compound; symmetry; theory; remark; formation energy per atom [eV atom⁻¹]
Ga₃In₄P₆Sb; R3m; SOGGA11; doubtful: it includes the strain energy of another functional's geometry; -0.18